Within DFT (PBEsol), Mg2Pd2Al (Immm, No. 71) is found to have an average volume per atom of 17.2 Å³/atom.
Within rVV10+SOC, ZnThN2 (Pmmn, No. 59) is found to have a mh* (harmonic average over directions) of 1.457 m_e, a G_Hill of 43.15 GPa, an E_VRH of 113.2 GPa, a max. Γ phonon freq. (computed cell) of 568.9 cm^-1, a Hill-averaged Poisson ratio of 0.311 and an aggregate compressional wave velocity VP of 4.306 km s⁻¹.
ZnMoN2 (P63/mmc, No. 194) was studied in DFT (PBEsol) (remark: doubtful: the gap is so narrow that the bands may be inverted), where its electron effective mass m* equals 0.50 m_e.
Within hybrid DFT (HSE06), Hf2PtH2 (I4/mmm) is found to have a ΔEf of -0.75 eV/atom.
SiGe5P6 (Cm, No. 8) was studied in HSE06+D3(BJ), where its average volume per atom equals 20.4 Å³/atom.
Within PET-OMat-S (machine-learned potential), LaCo2NiCu2 (Cccm, No. 66) is found to have a K0 of 117 GPa.
Within DFT (r2SCAN), Cd4Zn4S7Se (P3m1, No. 156) (at the lattice parameters of Mg4Zn4S7Se) (remark: without LO-TO splitting) is found to have a highest optical phonon frequency at Γ of 364 cm^-1.
AuAlTe2 (I-42d, No. 122) was studied in DFT (PBEsol), where its average volume per atom equals 29.5 Å³/atom.
Within r2SCANh, SbN (C2/m, No. 12) is found to have a calculated electronic band gap of 1.88 eV.
CuZnSn2Sb4 (I-4, No. 82) (at 4.5 GPa) was studied in DFT (PBEsol), where its density of states N(E) averaged over approximately EF ± 0.2 eV equals 0.299 states/eV per atom.
Within DFT (LDA), TaPtAl (F-43m, No. 216) is found to have an average volume per atom of 17.7 Å³/atom.
Al2BNP2 (Cm, No. 8) was studied in vdW-DF2, where its electron effective mass m* equals 0.43 m_e.